Simulation summary

Compound & Space group & Case & Method & Remark & Surface energy γ [J/m2] \\
\hline
LaNiSb(11$\bar{2}$0) surface & P6$_{3}$/mmc & d$_{slab}$ = 8.7 Å & WC & doubtful: it includes the strain energy of another functional's geometry & 1.30 \\
TaCoNi2 & I-4m2 & (100) surface, 3.6 Å film & DFT (r2SCAN) & - & 2.95 \\
NbSiY(100) surface & P4/nmm & d$_{slab}$ = 9.9 Å & DFT-PBEsol & - & 1.98 \\
AgCrSrTe$_{3}$(010) surface & P2$_{1}$/m & d$_{slab}$ = 4.2 Å & DFT (r2SCAN) & - & 0.37 \\
BCaNPd(100) surface & P4/nmm & d$_{slab}$ = 16.8 Å & r²SCAN+SOC & doubtful: it includes the strain energy of another functional's geometry & 1.34 \\
Sc2Pd2Ge3 & Cmcm & (110) surface, 7.8 Å film & hybrid DFT (HSE06) & doubtful: it includes the strain energy of another functional's geometry & 1.40 \\
GeSe$_{6}$Sn$_{5}$(010) surface & C2/m & d$_{slab}$ = 6.2 Å & DFT (r2SCAN) & - & 0.47 \\
O$_{2}$Sr(100) surface & Cmcm & d$_{slab}$ = 7.7 Å & DFT (r2SCAN) & - & 0.44 \\